Computed values

Q: What does r²SCAN-L give for orthorhombic BaBr2 (Pnma)?
A: The formation energy from the elements is -2.5 eV atom⁻¹.
When BaBr2 (Pnma) is measured, the formation enthalpy is -755 kJ/mol (298 K).